crystal, space group, functional, remark, formation energy [eV per atom], experiment
FeB-type zirconium monosilicide, -, LAK, doubtful: it includes the strain energy of another functional's geometry, -0.91, "formation enthalpy -35 kcal/mol, or -0.759 eV/atom (B27 orthorhombic)"
monoclinic LaY2Cu3O6, C2/m, MACE-MPA-0+D3(BJ) (machine-learned potential), -, -2.47, -
MnCo2Al4, R-3m, HSE06, not the ground state, -0.28, -
LaRhSi, P4/nmm, SCAN, doubtful: it includes the strain energy of another functional's geometry, -1.04, -
monoclinic Sr2CaZn2P4, C2/m, r2SCAN, -, -1.03, -
orthorhombic LaMoN3, Pmc2_1, LDA, doubtful: it relaxed to a cell whose proportions differ from the given one's by over 8%, -1.27, -
cubic HfIn3N4, Pm-3m, PBEsol, -, -0.19, -
monoclinic AgCuBi2S2Te2, C2, optPBE-vdW, -, -0.15, -
monoclinic ordered Cd0.5Zn0.5S0.25Te0.5Se0.25, Pm, HSE06, -, -0.67, -
rhombohedral Mo3PdSe8, R-3, r2SCAN, -, -0.34, -
triclinic NbV3Se10, P1, PBEsol, -, -0.47, -
tetragonal Mo2NiSi2, P4/mbm, PBEsol, -, -0.37, -